DFT results

| Crystal | Space group | Case | Method | Remark | Result |
|---|---|---|---|---|---|
| Zr2Ga | P63/mmc | (11-20) surface, 9.6 Å film | GAM | - | near-Fermi-level density of states (DOS, window half-width ≈ 0.2 eV) 1.173 states/eV per atom |
| (110)-oriented intermetallic Fe<sub>2</sub>NiGa surface | F-43m, #216 | 8.0 Å film | r²SCAN | - | near-Fermi-level density of states (DOS, window half-width ≈ 0.2 eV) 0.621 states/eV per atom; electron spin polarization in an energy window around E<sub>F</sub> -46.89 %; highest spin magnetic moment among all atomic sites 3.072 μB |
| (10-10)-oriented intermetallic Sc<sub>3</sub>NiAl<sub>5</sub> surface | P-62m, #189 | 5.8 Å film | LDA | - | near-Fermi-level density of states (DOS, window half-width ≈ 0.2 eV) 1.045 states/eV per atom |
| intermetallic Au<sub>8</sub>AgZn<sub>6</sub> | - | (0001) film, about 11 Å thick (on the ordered crystal's own axes), with Pd for the outermost Au | WC | doubtful | near-Fermi-level density of states (DOS, window half-width ≈ 0.2 eV) 0.360 states/eV per atom |
| (100)-oriented intermetallic Ti<sub>2</sub>Pt surface | I4/mmm, #139 | 7.8 Å film | r²SCAN+SOC | - | near-Fermi-level density of states (DOS, window half-width ≈ 0.2 eV) 0.996 states/eV per atom |
| intermetallic Hf<sub>2</sub>ZrIn<sub>3</sub> | Cmmm, #65 | - | r²SCAN | - | near-Fermi-level density of states (DOS, window half-width ≈ 0.2 eV) 0.558 states/eV per atom |
| BaSrAu4 | - | (100) film, about 7 Å thick ({11-20} on the underlying hexagonal axes), with Ag for the outermost Au | vdW-DF-C09 | - | near-Fermi-level density of states (DOS, window half-width ≈ 0.2 eV) 0.312 states/eV per atom |
| molybdenum silicide MoSi<sub>2</sub> | - | (101) film, about 12 Å thick, with Al for the outermost Si | HSE06 | - | near-Fermi-level density of states (DOS, window half-width ≈ 0.2 eV) 0.565 states/eV per atom |
| intermetallic NbWMo | - | (110) film, about 8 Å thick ({10-10} on the underlying hexagonal axes), with Co for the outermost W | optB88-vdW | - | near-Fermi-level density of states (DOS, window half-width ≈ 0.2 eV) 1.004 states/eV per atom |
| intermetallic SrZn<sub>2</sub> | - | (10-11) film, about 14 Å thick, with Ca for the outermost Sr | HISS | - | near-Fermi-level density of states (DOS, window half-width ≈ 0.2 eV) 0.607 states/eV per atom |
| (001)-oriented intermetallic LaPtAl surface | Pnma, #62 | 11.7 Å film | MS-PBEl | - | near-Fermi-level density of states (DOS, window half-width ≈ 0.2 eV) 0.724 states/eV per atom |
| (110)-oriented intermetallic Sr<sub>3</sub>Cu<sub>2</sub>In<sub>4</sub> surface | C2/m, #12 | 12.9 Å film | AM05 | doubtful: the cells may differ in a second way, such as a distortion that only some of them made, so their differences needn't come from the stated change | near-Fermi-level density of states (DOS, window half-width ≈ 0.2 eV) 0.714 states/eV per atom |